DFT results

[DFT-LDA] Be-substituted wurtzite MgO (8 Be replacing Mg, 16 formula units), lowest arrangement found, stress-free (remark: not checked against measurements; the rock-salt cell is probably only metastable; the rock-salt cell is far from its ideal form; the wurtzite cell's phonons weren't tested): E − ERS = -139.3 meV per formula unit